| Compound | System | Functional | Remark | Result |
|---|---|---|---|---|
| bare Ru(0001) slab | reaction [C4H9S]* + Ta(NMe2)5 → NMe2* + [C4H9S]Ta(NMe2)4 (Ta(NMe2)5 = pentakis(dimethylamido)tantalum) at a full inhibitor layer of butanethiol (bound by BuSH → C4H9S* + ½ H2; 5.7 per nm²), less one molecule per cell,, 1.57 nm² cell, gas at 10 Pa | transition-state theory on r²SCAN+rVV10 | not checked against measurements; a structure isn't fully relaxed; an inhibitor lifts off the surface, over an unknown barrier; from a constrained structure, not a true saddle; with estimated vibrations | log10 of the forward prefactor in s⁻¹ at 250 °C, with the adsorbed state as the initial state 9.0; log10(k/s⁻¹) from the adsorbed state at 250 °C -51.2 |
| bare Mo(110) slab | reaction Ru(EtCp)2 → Ru(EtCp)* + EtCp* (Ru(EtCp)2 = bis(ethylcyclopentadienyl)ruthenium) at a full inhibitor layer of butanethiol (bound by BuSH → C4H9S* + ½ H2; 5.9 per nm²), 1.54 nm² cell, gas at 10 Pa | transition-state theory on r²SCAN+rVV10 | not checked against measurements; from a constrained structure, not a true saddle; the inhibitors move aside, over an unknown barrier; with estimated vibrations | log10 of the forward prefactor in s⁻¹ at 250 °C, with the adsorbed state as the initial state 12.9; log10(k/s⁻¹) from the adsorbed state at 250 °C -63.7 |
| bare W(110) | reaction [CH3O3S]* + HfCp(NMe2)3 → NMe2* + [CH3O3S]Hf(C5H5)(NMe2)2* (HfCp(NMe2)3 = (cyclopentadienyl)tris(dimethylamido)hafnium) at a full inhibitor layer of methanesulfonic acid (bound by MeSO3H → CH3SO3* + ½ H2; 6.1 per nm²), less one molecule per cell,, 1.48 nm² cell, gas at 10 Pa | transition-state theory on r²SCAN+rVV10 | not checked against measurements; a lower path may exist; from a constrained structure, not a true saddle; with estimated vibrations | log10 of the forward prefactor in s⁻¹ at 250 °C, with the adsorbed state as the initial state 8.2; log10(k/s⁻¹) from the adsorbed state at 250 °C -45.6 |
| amorphous SiO2 with 4.1 OH/nm² | reaction [C4H7O2]* + MoO2Cl2 → Cl* + [C4H7O2]MoO2Cl at a full inhibitor layer of butanoic acid (bound by nPrCOOH + OH* → C4H7O2* + H2O; 3.4 per nm²), less one molecule per cell,, 1.45 nm² cell, gas at 10 Pa | transition-state theory on r²SCAN+rVV10 | not checked against measurements; from a constrained structure, not a true saddle; one patch of a glass that a learned potential made; the slab has a lower form; with estimated vibrations | log10 of the forward prefactor in s⁻¹ at 400 °C, with the adsorbed state as the initial state 13.2; log10(k/s⁻¹) from the adsorbed state at 400 °C 1.3 |